First-principles data

PdSi in #62, 0.2 at.% excess Pd by PBEsol + transition-state theory with r2SCAN vibrations (remark: the same calculation in r2SCAN missed its lab check on diffusion in compounds; a lower path may exist) → Arrhenius activation energy at 300 °C of the net-transport (not tracer) diffusivity of Si (along b) 1.00 eV, log10 of the net-transport (not tracer) diffusivity of Si in cm²/s at 100 °C (along b) -17.8, log10 of the net-transport (not tracer) diffusivity of Si in cm²/s at 300 °C (along b) -13.1, log10 of the net-transport (not tracer) diffusivity of Si in cm²/s at 400 °C (along b) -11.8
5-coordinated surface site of ScF$_3$ (100), reaction Sc(OCH3)* + F* + Si(CH3)3(OCH3)(g) → Sc(OCH3)2* + SiF(CH3)3(g) at a top Sc atom (originally bonded to 5 F), 1.62 nm² cell by r2SCAN+rVV10 (remark: not checked against measurements) → reaction energy of the ligand's uptake -0.01 eV